| crystal | functional | Mn z-coordinate relative to the top atoms of the clean slab (positive towards vacuum) [Å] | Mn off-centering distance [Å] | d_min(Mn–Mo) [Å] | Mn Bader charge [e] | shift in the total slab moment [Bohr magnetons] | maximum host-atom displacement [Å] |
|---|---|---|---|---|---|---|---|
| Mn-doped Mo(111) (one substitutional dopant, site 5.2 Å below the surface) | rev-vdW-DF2 | -5.26 | 0.06 | 2.58 | -0.03 | 1.1 | 0.07 |